Calculated properties

Cd₂SSe (R3m), +3.6% shear strain between [11-20] and [0001]; Stillinger-Weber (force field); E_strain: 3.555 meV atom⁻¹; τ: 1.196 GPa
half-Heusler IrMnSb, +0.75% biaxial strain in the (111) plane; MACE-MPA-0 (machine-learned potential); E_strain: 1.417 meV atom⁻¹; average in-plane stress (σxx + σyy)/2 (tensile > 0): 1.578 GPa
gray selenium (Se), +0.8% biaxial strain in the (0001) plane; PBE+D3(BJ); E_strain: 0.215 meV atom⁻¹; average in-plane stress (σxx + σyy)/2 (tensile > 0): 0.240 GPa
SnGeSi₂O₈ (Cmm2), +1.6% biaxial strain in the (100) plane, other dimensions held; rigid-ion Morse (force field); E_strain: 9.211 meV atom⁻¹; average in-plane stress (σxx + σyy)/2 (tensile > 0): 9.423 GPa
cubic CsPbF3 (Pm-3m), +2% biaxial strain in the (001) plane, other dimensions held; LDA; E_strain: 5.915 meV atom⁻¹; average in-plane stress (σxx + σyy)/2 (tensile > 0): 2.579 GPa
ZrSi₄GeN₈ (I4̄), -0.8% biaxial strain in the (001) plane; MACE-MPA-0 (machine-learned potential); E_strain: 0.651 meV atom⁻¹; average in-plane stress (σxx + σyy)/2 (tensile > 0): -1.224 GPa
SnSe (Cmcm), -1% uniaxial strain along [100]; vdW-DF-C09; E_strain: 0.521 meV atom⁻¹; uniaxial stress (tension positive): -0.623 GPa
Fe₂Co₃Cu₃ (P4mm), +2.4% biaxial strain in the (001) plane; EAM (force field); E_strain: 2.753 meV atom⁻¹; average in-plane stress (σxx + σyy)/2 (tensile > 0): 1.309 GPa